crystal  space group  case  method  total magnetic moment per cell [μB]  highest spin magnetic moment among all atomic sites [μB]
AgInTe2  I-42d  Fe substituting for In, 1 in 10  r²SCAN  5  3.637
gallium aluminum antimonide (GaAl4Sb5)  I-4  neutral interstitial Cu atom, supercell of 30 atoms  AK13  1.002  0.173
Ge1 K2 Se3  P-1  P dopant on a Se site (site 1 of 3), site fraction 1/18  GGA-PBEsol  1  0.382
Mg3GaAlN4  Cc  Co substituting for Al, 1 in 4  r²SCAN  4  2.594